{"compound": "trigonal WSn2S5Se", "space_group": "P3m1", "method": "rev-vdW-DF2", "volume [Å³/atom]": 21.7}
{"compound": "orthorhombic TiTa2CoAl8", "space_group": "Pmm2", "method": "PET-OMat-S (machine-learned potential)", "formation energy [eV/atom]": -0.29}
{"compound": "monoclinic Sn6S2OTe3", "space_group": "C2/m", "method": "r²SCAN", "theoretical band gap [eV]": 0.00}
{"compound": "orthorhombic GaAlPAs", "space_group": "Pmm2", "method": "GFN1-xTB (tight binding)", "volume [Å³/atom]": 22.2}
{"compound": "trigonal Ru4NiCu5", "space_group": "P3m1", "method": "HSE06", "density of states within about 0.2 eV of the Fermi level [states/eV per atom]": 0.625}
{"compound": "NiAs-type TiTe", "system": "pressurized to 1.5 GPa", "method": "r²SCAN", "lattice constant a [Å]": 3.677, "lattice constant c [Å]": 7.168, "density [g/cm³]": 6.942, "mean distance to the nearest neighbour [Å]": 2.778, "shortest distance from Ti to its first shell of neighbours [Å]": 2.778, "longest distance from Ti to its first shell of neighbours [Å]": 2.778, "expt.": "TiTe (hP4, P63/mmc) at ambient pressure: a = 3.84 Å"}
{"compound": "Ta5VCo10", "space_group": "Immm", "system": "+3% biaxial strain in the (001) plane", "method": "PBEsol", "volume [Å³/atom]": 12.8}
{"compound": "monoclinic Ti2RuFeO6", "space_group": "Cm", "method": "PBEsol", "formation energy [eV/atom]": -1.96}
{"compound": "trigonal ordered Zr0.2Ti0.8Se2", "space_group": "P-3m1", "method": "r2SCAN+D3(BJ)", "density [g/cm³]": 5.275, "mean distance to the nearest neighbour [Å]": 2.577, "lattice constant a [Å]": 3.589, "mean distance from the Se site to its 3 nearest neighbours [Å]": 2.577}
{"compound": "cubic Ca2CdSeO6", "space_group": "Fm-3m", "method": "r²SCAN", "theoretical smallest direct gap [eV]": 1.343}
{"compound": "triclinic SnTeS4", "space_group": "P-1", "system": "biaxial ε_∥ = -0.5%, (100) plane", "method": "rev-vdW-DF2", "electron effective mass [m_e]": 0.56}
{"compound": "monoclinic Ge2PbCl7F", "space_group": "Cm", "method": "r2SCAN+rVV10", "electron effective mass [m_e]": 1.13}
{"compound": "TiVWCo9", "space_group": "R3m", "method": "r²SCAN", "formation energy [eV/atom]": 0.00}
{"compound": "Cr3Al4", "space_group": "I4/mmm", "system": "-2.4% biaxial strain in the (001) plane, other dimensions held", "method": "PBEsol+DMFT", "theoretical band gap [eV]": 0.00}
{"compound": "Ca2Ga2O5", "space_group": "Ima2", "system": "-2.4% uniaxial strain along [010]", "method": "PET-OMAD-S (machine-learned potential)", "volume [Å³/atom]": 11.9}
{"compound": "SnPtS4", "space_group": "P-4m2", "method": "HSE06", "theoretical smallest direct gap [eV]": 2.482}
{"compound": "rhombohedral Li2SiWO6", "space_group": "R3", "method": "HSE06", "electron effective mass [m_e]": 1.33}
{"compound": "orthorhombic GaIn2N3", "space_group": "Amm2", "method": "r²SCAN", "volume [Å³/atom]": 13.7}
{"compound": "CoPt2Pd", "space_group": "P4/mmm", "system": "spins 90° spiral", "method": "PBEsol", "magnetic moment [μB/atom]": 0.00}
{"compound": "monoclinic AuSn2Bi", "space_group": "P2_1/m", "method": "PBEsol", "formation energy [eV/atom]": -0.08}
{"compound": "orthorhombic Mg5BeNiS8", "space_group": "Immm", "method": "PET-MAD-S 1.6 (machine-learned potential)", "shear modulus (Hill average) [GPa]": 43.26, "Young's modulus (Hill average) [GPa]": 107.7, "Poisson's ratio (Hill average)": 0.245, "longitudinal speed of sound in a polycrystal [km/s]": 6.733, "transverse speed of sound in a polycrystal [km/s]": 3.913, "elastic Debye temperature [K]": 498.2}
{"compound": "Al3Cu7", "space_group": "Cm", "method": "HSE06", "remark": "doubtful: it includes the strain energy of another functional's geometry", "formation energy [eV/atom]": -0.12}
{"compound": "rhombohedral In8NAs7", "space_group": "R3", "system": "+4.5% [1-100]/[0001] shear strain", "method": "r²SCAN", "theoretical band gap [eV]": 0.00}
{"compound": "monoclinic La4TaAs2Te", "space_group": "P2/m", "method": "HSE06", "theoretical band gap [eV]": 0.00}
{"compound": "rhombohedral Al5Ga2P6As", "space_group": "R3m", "system": "pressurized to 3 GPa", "method": "r2SCAN+rVV10", "theoretical band gap [eV]": 1.51}
{"compound": "tetragonal Sc3HfCd4", "space_group": "P4/mmm", "method": "vdW-DF", "density of states within about 0.2 eV of the Fermi level [states/eV per atom]": 1.129}
{"compound": "orthorhombic Sr2CaBi2", "space_group": "Cmc2_1", "method": "HSE06", "theoretical smallest direct gap [eV]": 0.780, "hole mass (harmonic mean over directions) [m_e]": 0.173}
{"compound": "monoclinic IrAlCl6", "space_group": "C2/m", "system": "same cell size and shape as CoAlCl6", "method": "HSE06", "theoretical band gap [eV]": 3.58}
{"compound": "monoclinic VSn2S4Se2", "space_group": "Cm", "system": "opposite spins on successive (001) layers", "method": "rVV10", "volume [Å³/atom]": 23.6}
{"compound": "tetragonal LiTaPt2", "space_group": "P4/mmm", "method": "TM", "density of states within about 0.2 eV of the Fermi level [states/eV per atom]": 0.531}
{"compound": "trigonal PtTa2S2Se4", "space_group": "P3m1", "method": "r2SCAN+D3(BJ)", "density [g/cm³]": 7.986, "mean distance to the nearest neighbour [Å]": 2.530, "lattice constant a [Å]": 3.452, "lattice constant c [Å]": 18.87, "mean distance from the Pt site to its 6 nearest neighbours [Å]": 2.427}
{"compound": "cubic Li6PO5F", "space_group": "F-43m", "method": "r2SCAN0", "theoretical smallest direct gap [eV]": 8.423, "median energy of the optical transitions [eV]": 15.09}